Simulation summary

Task: estimate the one-shot HSE06 on r²SCAN+rVV10 orbitals and geometries result for a freestanding (001) film of orthorhombic TiO2 (brookite, space group Pbca) with a thickness of 6 cation layers (+2% biaxially strained bare slab, indexed to a 9.2 × 5.4 × 5.1 Å cell) (remark: not checked against measurements; the k-mesh can miss a band edge).
Answer: ionisation potential averaged over the two faces 8.25 eV

Task: estimate the rev-vdW-DF2//r²SCAN+rVV10 result for tetrakis(dimethylamido)hafnium adsorbed on a full inhibitor layer of trimethoxy(propyl)silane (bound by Si(nPr)(OMe)3 → SiC6H15O3* + ½ H2; 1.8 per nm²) on bare Pt(111) (1.67 nm² cell) (remark: not checked against measurements).
Answer: non-dissociative adsorption energy (negative if bound) -0.60 eV

Q: What does a collision-limit estimate on ωB97M(2)//PBE0-D3(BJ) give for the gas-phase reaction Pt(Me-amd)2 → Pt(Me-amd) + Me-amd (Me-amd: N,N'-dimethylacetamidinato) (remark: not checked against measurements)?
A: The upper bound on log10(k∞/s⁻¹) at 200 °C is -31.5, the upper bound on log10(k∞/s⁻¹) at 300 °C is -22.2 and the upper bound on log10(k∞/s⁻¹) at 400 °C is -15.6.

Q: What does LDA give for an antiparallel-stacked HfSe2 bilayer (interlayer sliding, AbC AcB → AbC BaC) (atomic planes listed from the bottom, A/B/C for anions and a/b/c for cations) (remark: not checked against measurements)?
A: The shear domain wall energy (Frenkel-Kontorova model) is 0.639 eV/nm, the tensile domain wall energy (Frenkel-Kontorova model) is 1.002 eV/nm and the domain wall width w_tensile (FK model) is 7.12 nm.

Task: estimate the LDA on r²SCAN+rVV10 geometries result for a free-standing (-111) film of 5 cation layers cut from monoclinic (P21/c) HfO2 (at +1.5% biaxial strain, bare) (remark: not checked against measurements).
Answer: surface formation energy (mean of both faces, relative to the equally strained crystal) 1.4 J/m2, energy difference ΔE relative to the undeformed monoclinic (P21/c) bulk crystal 446.2 meV per cation, energy of the corresponding bulk at the same strain with respect to unstrained monoclinic (P21/c) bulk 40.5 meV per cation and absolute vacuum-level difference between the two surfaces 0.00 eV

Q: What does LDA give for wurtzite AlN doped with 25% Y on the cation sites, with the dopants aligned in continuous columns along the c axis (Al36Y12N48 cell at its equilibrium lattice parameters) (remark: the same calculation in r2SCAN+rVV10 missed its lab check)?
A: The kt² is 11.8 %.

Q: What does r²SCAN on r²SCAN+rVV10 geometries give for a C atom (bonded to 3 H and O) of intact adsorbed MeOH on bare Ir(111) slab (surface coverage 0.98 nm⁻²)?
A: The Bader effective charge of carbon in the ground state is 0.41 e, the QTAIM charge of C in the presence of the core hole, including the hole's charge is -0.65 e and the core-hole-induced increase in the adsorbate's Bader electron count (overestimates CT) is 0.38.

Q: What does r²SCAN+rVV10//rev-vdW-DF2 give for the reaction CH3N(CH2)CH3* → CH3N(CH)CH3* + H* on Rh(111) (remark: the same calculation in rev-vdW-DF2 missed its lab check; the slab's lower magnetic state isn't used)?
A: The ETS − EIS, with the adsorbed reactant as initial state is 0.36 eV.

Q: What does scalar-relativistic Hartree-Fock give for the isolated neutral Y–Ba diatomic system (ΔE = E_pair − ΣE_atom, lowest electronic state identified) (remark: not checked against measurements)?
A: The V(r = 2.4 Å) is 2.838 eV, the V(r = 2.6 Å) is 1.510 eV and the V(r = 2.8 Å) is 0.642 eV.

Q: What does ωB97X-D3(BJ) give for gaseous RhCp(NH3) (name: ammine(cyclopentadienyl)rhodium)?
A: The vibrational zero-point energy is 3.309 eV.

Task: estimate the HSE06 on r²SCAN+rVV10 geometries result for antipolar orthorhombic (Pbca) Hf0.5Zr0.5O2 with Mg on 3.12% of the cation sites and compensating vacancies on 1.56% of the O sites (clamped to the polar phase's (111) plane at -1% biaxial strain, in its own lowest orientation, one quasi-random Zr16Hf15MgO63 cell) (remark: not checked against measurements).
Answer: calculated VBM–CBM gap (counting any defect levels) 5.5 eV

Task: estimate the ωB97M-V//ωB97X-D3(BJ) result for the product complex of the gas-phase abstraction PtF6 + SiH3 → PtF5 + SiH3F (doublet) (remark: not checked against measurements; strong spin-orbit coupling is left out).
Answer: relative enthalpy at 298 K (vs. separated reactants) -568.1 kJ mol⁻¹

Task: estimate the LAK ΔSCF on r²SCAN geometries result for an O atom (neighbours Ga at 1.84 Å (which has 4 O), Zn at 1.95 Å (4 O), Ga at 1.98 Å (5 O)) in amorphous phase of In-Ga-Zn-O with 1:2:1 cation stoichiometry (pristine, quenched model 4) (remark: not checked against measurements; a learned potential made the glass).
Answer: O 1s XPS binding energy shift vs. the mean over O atoms in the defect-free film -0.05 eV

Task: estimate the r2SCAN result for Ag on Ti's site in amorphous Ti42Si8N50 (mean over sites) (remark: not checked against measurements; a learned potential made the glass; sites were chosen for an easy hop of the host's atom).
Answer: barrier to jump into a neighbouring Ti vacancy 0.28 eV

Task: estimate the r²SCAN+rVV10 result for one O2 molecule on free-standing graphene with a six-atom hole (one ring) whose 6 rim atoms are replaced by N (in its physisorption well).
Answer: distance between the center of mass and the sheet midplane 2.16 angstrom, lateral dist. from CoM to defect center 0.05 angstrom, acute angle between the molecule's axis and the sheet's normal 88 degrees, Bader net charge Q_mol on the molecule -0.02 e, minimum distance between O of the molecule and N of the sheet 3.11 angstrom and O-O bond length in the molecule 1.223 Å

Task: estimate the HSE06 result for As on Si's site next to a vacancy of O in α-quartz SiO2 (P3221) (net spin 0 μB at charge +1 and 1 μB at charge 0, in a metastable form at charge 0) (remark: other motions may carry the capture; one vibration describes it poorly; from an extrapolated curve; such barriers missed their lab check, and real ones can be far lower).
Answer: nonradiative hole capture barrier in the Marcus approximation, charge state 0 before capture 0.30 eV

Task: estimate the HSE06 ΔSCF on r²SCAN+rVV10 geometries result for a Cl atom (bonded to Al of the surface) of reacted SiHCl3 (split into Cl2HSi (on Al and O) and Cl (on Al)) on bare α-Al2O3(0001) (coverage 0.73 per nm²) (remark: its lab check passed, but had no case like this; other products may be lower).
Answer: Cl 2p3/2 XPS peak position on a binding-energy scale zeroed at the adsorbate-free surface's vacuum level and calibrated with one measured line 203.50 eV

Task: estimate the r2SCAN result for an O atom (neighbours Ga at 1.92 Å (which has 5 O), In at 2.08 Å (4 O), In at 2.10 Å (4 O); 2.61 Å from the defect) at interstitial H (charge -1; as H on metal; nearest metals Zn at 1.6 Å, In at 2.1 Å, Zn at 2.1 Å, Ga at 3.0 Å and In at 3.2 Å) in low-density amorphous structure of InGaZnO4 at 4.75 grams per cubic centimetre (remark: not checked against measurements; a learned potential made the glass; usually not the lowest form at this charge; without the cell's charged background, about 0.2 eV higher per unit of positive charge; with the core hole its sign may differ).
Answer: O 1s binding energy shift without final-state effects, relative to the O average in the defect-free film -0.23 eV and initial-state O 1s core-level shift (CLS) from the same atom's binding energy in the pristine structure -0.80 eV

Q: What does r2SCAN give for the β polymorph of Ga2O3 (C2/m) with 9.5×10²⁰ germanium atoms per cm³ in place of 2.5% of its gallium atoms (r2SCAN cell dimensions of the dopant-free crystal, periodic neutral dopants on 4-coordinate sites with O ligands, local point group m, spin-orbit effects excluded) (remark: the same calculation in HSE06 missed its lab check; another form is close in energy, and other methods may prefer it)?
A: The calculated change in Eg on adding as many electrons to the undoped host in jellium is -0.012 eV, the increase in the optical gap ΔEg,opt (undoped host, equal electron density in jellium) is 1.039 eV, the m*e,opt of the undoped host at matched carrier density with jellium compensation is 0.425 m_0 and the unscreened plasma energy ħω_p of the undoped host at the same electron density in jellium is 1.76 eV.

Q: What does PBE0-D3(BJ) give for gaseous SnMe3(nBu)?
A: The electric dipole moment is 0.23 D, the E(HOMO) is -7.17 eV, the calculated HOMO–LUMO gap is 6.85 eV, the vibrational zero-point energy is 602.8 kJ mol⁻¹, the S°_298 is 504 J/(mol K) and the harmonic IR peak position of the most intense band is 776 cm^-1.

Q: What does optB88-vdW//r²SCAN+rVV10 give for the reaction MoCl5 → MoCl4* + Cl* at a full inhibitor layer of (dimethylamino)trimethylsilane (bound by SiMe3(NMe2) + H* → SiC3H9* + C2H7N; 3.0 per nm²), less one molecule per cell, on hydroxylated monoclinic ZrO2 (-111) surface with a bridging OH density of 4.5 nm⁻² (surface cell area 1.33 nm²) (remark: not checked against measurements; other bonds change too)?
A: The reaction energy with the products still adsorbed, referenced to the separated reactants is -1.88 eV.

Q: What does HSE06 give for Al_i in zinc-blende GeSi (remark: this charge state isn't settled)?
A: The nearest-neighbour distance dNN of Al (neighbour: Si), charge +2 is 2.49 angstrom.

Q: What does r2SCAN give for N_O in amorphous In-Zn oxide (In:Zn = 1:3) (on a fourfold-coordinated O site with Zn neighbors at 1.92, 1.96, 1.99 and 2.02 Å in the defect-free host) (remark: a learned potential made the glass; not checked against measurements, and a related check on crystals missed; one site in one model; in a larger cell the conduction band may take its electrons)?
A: The (+1/-1) defect level above the top of the valence band is 0.92 eV.

Task: estimate the r²SCAN+rVV10 result for the system of one Ne atom and a single unsupported 1H-MoSe2 sheet without defects (at the transition state for permeation).
Answer: vertical distance from the central plane of the sheet 0.78 angstrom, net atomic charge of Ne from Bader analysis -0.14 e, d_min(guest Ne–sheet Mo) 2.27 angstrom, enlargement of the opening, measured as the mean in-plane movement of the guest's nearest neighbours away from it 0.23 angstrom, maximal single-atom displacement in the host sheet 0.37 angstrom and sheet distortion energy ΔE_dist 2.21 eV